Simulation summary

Crystal, Symmetry, Method, Remark, Result
CoAl2, "Fm-3m, #225", r²SCAN, without LO-TO splitting, highest optical phonon frequency at Γ 333 cm⁻¹
Mg2CaBN3, "P6_3/mmc, #194", HSE06, -, calculated direct band gap 1.949 eV